gallium nitride (GaN), Ge–vacancy defect pair (Ge_{Ga}–V_{N}), charge 0 by r2SCAN meta-GGA (remark: such values missed their lab check, which had only other elements) → initial-state contribution to the Ga 2p XPS binding-energy shift from the pristine crystal, averaged over 3 atoms 2.4 Å from the defect centre 0.36 eV, initial-state contribution to the Ga 2p XPS binding-energy shift from the pristine crystal, averaged over 3 atoms 3.3 Å from the defect centre 0.06 eV
beta-Ga2O3 (C2/m), N on O's site next to Sn on Ga's site, charge 0, on the O site with 4 Ga at 1.87 to 2.07 Å and the Ga site with 6 O at 1.94 to 2.07 Å by r2SCAN meta-GGA (remark: such values missed their lab check, which had only other elements) → initial-state chemical shift of the gallium 2p binding energy for one atom 2.3 Å from the centre of the defect, referenced to the perfect lattice -0.23 eV, initial-state chemical shift of the gallium 2p binding energy for one atom 2.4 Å from the centre of the defect, referenced to the perfect lattice -0.17 eV, initial-state chemical shift of the gallium 2p binding energy for one atom 2.5 Å from the centre of the defect, referenced to the perfect lattice -0.32 eV, initial-state chemical shift of the gallium 2p binding energy for one atom 4.4 Å from the centre of the defect, referenced to the perfect lattice 0.16 eV